DFT results

AM05 gives ScHfB₄ in P6/mmm an E_form of -1.0 eV per atom.
r2SCAN predicts that V₂Nb₄C₃ in P31m has an E_form of -0.6 eV per atom.
RPA@r2SCAN gives AlB2-type TiB₂ in P6/mmm an E_form of -1.0 eV per atom. Experimentally, TiB2 (P6/mmm) has a formation enthalpy of -72 kcal/mol (298 K).
MS0 predicts that cubic Laves phase Zn₂Mg has an E_form of -0.2 eV per atom. Measurements on Zn2Mg (ε) find a formation enthalpy of -32.7 kJ/mol, or -0.113 eV/atom.
LDA predicts that TaTi₅Sb₂ in P-4m2 has an E_form of -0.4 eV per atom.
r2SCAN predicts that Cu₅Sr in F-43m has an E_form of 0.1 eV per atom.
SevenNet-0 (machine-learned potential) predicts that TiGe₂ in I4/mmm has an E_form of -0.3 eV per atom.
MACE-MPA-0 (machine-learned potential) predicts that Hf₃Sr₂S₈ in C2/m has an E_form of -1.8 eV per atom.
r2SCAN gives BiTlNa₂IBr₅ in P1 an E_form of -1.3 eV per atom.
PET-MAD-S 1.6+D3(BJ) (machine-learned potential) gives Al₄TeS₃ in Cm an E_form of -0.9 eV per atom.
PBEsol predicts that Au₂AlCaBa in I-4m2 has an E_form of -0.6 eV per atom.
HSE06 predicts that La₂CuN₂ in I4/mmm (remark: doubtful: it includes the strain energy of another functional's geometry) has an E_form of -1.0 eV per atom.
HSE06 gives Cu₂Co₂NiTa in Imm2 (remark: doubtful: the cell isn't fully relaxed) an E_form of 0.1 eV per atom.
AM05 predicts that InCuSb in P4/nmm has an E_form of 0.0 eV per atom.
TPSS gives YTeF in P4/nmm (remark: doubtful: it includes the strain energy of another functional's geometry) an E_form of -2.0 eV per atom.
MACE-MPA-0 (machine-learned potential) predicts that ZrCuAl in P63/mmc has an E_form of -0.4 eV per atom.